Within r²SCAN, Ti$_{4}$WSi$_{3}$ (P$\bar{3}$1m) is found to have a modulus of rigidity (G) of 102.6 GPa and a tensile modulus of 257 GPa.
Li$_{3}$Nb$_{2}$B$_{6}$ (P$\bar{6}$m2) was studied in r²SCAN, where its modulus of rigidity (G) equals 52 GPa and its tensile modulus equals 125 GPa.
Within r²SCAN, Mg$_{2}$Au$_{4}$ZnPb (P6$_{3}$/mmc) is found to have a modulus of rigidity (G) of 15 GPa and a tensile modulus of 41 GPa.
BiP$_{6}$F$_{3}$ (P$\bar{1}$) was studied in r²SCAN+rVV10, where its modulus of rigidity (G) equals 21 GPa and its tensile modulus equals 53 GPa.